Computed values

TASK on r2SCAN geometries run on bulk SiGe (F-43m) in which 3.12% of the silicon sites are occupied by boron (impurity density 7.3×10²⁰ cm⁻³), ordered alloy, periodic array of neutral dopants, at the undoped r2SCAN lattice, no spin-orbit coupling (remark: not checked against measurements) finished: rms hole–impurity matrix element times supercell volume at momentum transfer 0.57 Å⁻¹, 0.34 eV from the band edge = 32 eV Å³
optB88-vdW//rev-vdW-DF2 run on Al(C2H5)2(acac) adsorbed on Al-terminated RuAl(100), acac: acetylacetonate (remark: the same calculation in rev-vdW-DF2 missed its lab check on binding energies) finished: harmonic Gibbs free energy of adsorption at 10 Pa and 200 °C = -1.29 eV, harmonic Gibbs free energy of adsorption at 10 Pa and 300 °C = -0.94 eV, harmonic Gibbs free energy of adsorption at 10 Pa and 400 °C = -0.60 eV
HSE06 (partly with r2SCAN force constants) + T-matrix and Boltzmann transport run on zinc-blende AlP in F-43m, Ta on Al's site, neutral, 2 unpaired electrons, 1e20 defects/cm³, 300 K, relaxation-time approximation (remark: the same calculation in r2SCAN missed its lab check; leaves out scattering by the defect's spin or reorientation) finished: frequency at which the cumulative κL reaches 50% of its total = 4.1 THz, phonon mean free path at 50% cumulative thermal conductivity = 65 nm
PBEsol ΔSCF on r2SCAN+rVV10 geometries run on amorphous SiO2 with 4.1 OH per nm², surface O atom (bonded to Si, and to Mo of the adsorbate; accepting an H bond from O; 0.7 Å below the adsorbate-free surface's top heavy atom) beside reacted Mo(NtBu)2(NMe2)2 (turned into C12H31MoN4 (with H from the slab, on O)), coverage 0.34 per nm² (remark: its lab check passed, but had no case like this; one small patch, and a learned potential made the glass; the surface is metastable, as it has a lower form; other products may be lower) finished: O 1s XPS binding energy referred to the vacuum level of the surface before adsorption and calibrated to a single measured peak = 536.37 eV, ΔBE(O 1s) vs. the substrate peak = -1.79 eV